Calculated properties

Within PBEsol+DMFT at 600 K, paramagnetic, Ba2FeRuO6 (I4/mmm) (double counting: following, kelvin: 600) is found to have a gap of the paramagnet by DMFT of 0.4 eV, a paramagnet's largest lasting local moment along one axis by DMFT of 4.6 μB and a largest instantaneous local moment along one axis by DMFT of 4.65 μB.